DFT results

DFT-r2SCAN predicts that silver zinc indium sulfide (AgZn₂InS₄) (I-4) has a density of 4.57 g/cm³, an energy above competing phases of 13 meV/atom and a cohesive energy of 3.27 eV/atom.